Calculated properties

r2SCAN run on amorphous InGaZnO4 (cooled at 270 K/ps), O atom (bonded to 3 In and 1 Zn at 2.05 to 2.45 Å), defect-free, quenched sample 6 (remark: such values missed their lab check; a learned potential made the glass) finished: quadrupole coupling C_Q of ¹⁷O = 2.37 MHz, field-gradient asymmetry η = 0.64